First-principles data

According to ωB97M-V with measured sublimation enthalpies, the reaction Ir(acac)3(g) + 69/2 O3(g) → Ir(s) + 15 CO2(g) + 69/2 O2(g) + 21/2 H2O(g) (acac: acetylacetonate) (remark: this method missed its lab check) has a reaction enthalpy at 298 K of -139.85 eV.

According to CCSD(T) with measured sublimation enthalpies and rev-vdW-DF2's formation energy of the solid, the reaction 2 MoOCl4(g) + 7/6 Si3H8(g) → MoSi2(s) + MoO2Cl2(g) + 3/2 SiCl4(g) + 14/3 H2(g) has a reaction enthalpy at 298 K of -8.09 eV.

At the ωB97M-V with measured sublimation enthalpies level, the reaction Rh(acac)(cod)(g) + 23/4 HCHO(g) → Rh(s) + 27/4 CH2CO(g) + CO(g) + 17/4 CH4(g) (acac: acetylacetonate, cod: 1,5-cyclooctadiene) (remark: this method missed its lab check) shows a reaction enthalpy at 298 K of 0.73 eV.

According to ωB97M-V with measured sublimation enthalpies and rev-vdW-DF2's formation energy of the solid, the reaction Ta(CH₃O)₅(gas) + 2/3 Si₃H₈(gas) ⟶ TaSi₂(solid) + 5 CO(gas) + 61/6 H₂(gas) (remark: this method missed its lab check) has a reaction enthalpy at 298 K of 6.82 eV.

At the ωB97M(2) with measured sublimation enthalpies level, the reaction MoHCp(CO)3(g) + 1/2 (CH3)2NNH2(g) → Mo(s) + CpH(g) + 1/4 CH2CHCCH(g) + 1/2 CH3NCH2(g) + 3/2 CO2(g) + 1/2 HCN(g) (remark: the same calculation in ωB97M-V missed its lab check) shows a reaction enthalpy at 298 K of 0.54 eV.

At the ωB97M-V with measured sublimation enthalpies and rev-vdW-DF2's formation energy of the solid level, the reaction 2 Ru(CO)5(g) + 3/2 Si2H6(g) → Ru2Si3(s) + 10 CO(g) + 9/2 H2(g) (remark: this method missed its lab check) shows a reaction enthalpy at 298 K of -0.93 eV.

According to ωB97M(2) with measured sublimation enthalpies and rev-vdW-DF2's formation energy of the solid, the reaction 3 Mo(C6H6)2(g) + SiH3CH3(g) → Mo3Si(s) + 37/6 C6H6(g) + 5/2 H2(g) (remark: the same calculation in ωB97M-V missed its lab check) has a reaction enthalpy at 298 K of -4.49 eV.

At the ωB97M-V with measured sublimation enthalpies level, the reaction Ru(cod)(CO)3(g) + 2 H2(g) → Ru(s) + 4 C2H4(g) + 3 CO(g) (cod: 1,5-cyclooctadiene) (remark: this method missed its lab check) shows a reaction enthalpy at 298 K of 2.12 eV.

According to ωB97M(2) with measured sublimation enthalpies and rev-vdW-DF2's formation energy of the solid, the reaction Co(iPr-amd)2(g) + 2 SiH3N(CH3)2(g) → CoSi2(s) + 2 HN(CH3)2(g) + 2 CH3CCH(g) + 4 CH3CN(g) + C2H4(g) + 7 H2(g) (iPr-amd: N,N'-diisopropylacetamidinate) (remark: the same calculation in ωB97M-V missed its lab check) has a reaction enthalpy at 298 K of 8.09 eV.

According to ωB97M(2) with measured sublimation enthalpies and rev-vdW-DF2's formation energy of the solid, Ti(CH₃)Cl₃(g) + 2 SiH₃CH₃(g) → TiSi₂(s) + 3 CH₄(g) + 3 HCl(g) (remark: the same calculation in ωB97M-V missed its lab check) has a reaction enthalpy at 298 K of -0.06 eV.

At the ωB97M(2) with measured sublimation enthalpies and rev-vdW-DF2's formation energy of the solid level, the reaction 1/2 [Cu(iPr-amd)]2(g) + 7/2 [Al(CH3)2Cl]2(g) + 7/2 H2(g) → CuAl2(s) + Al(iPr-amd)(CH3)2(g) + 4 Al(CH3)3(g) + 7 HCl(g) (iPr-amd: N,N'-diisopropylacetamidinate) (remark: the same calculation in ωB97M-V missed its lab check) shows a reaction enthalpy at 298 K of 10.95 eV.

According to ωB97M(2) with measured sublimation enthalpies and rev-vdW-DF2's formation energy of the solid, the reaction TiCpCl3(g) + 9/2 [AlH(CH3)2]2(g) → TiAl(s) + AlCp(g) + 6 Al(CH3)3(g) + AlCl3(g) + 9/2 H2(g) (remark: the same calculation in ωB97M-V missed its lab check) has a reaction enthalpy at 298 K of 4.03 eV.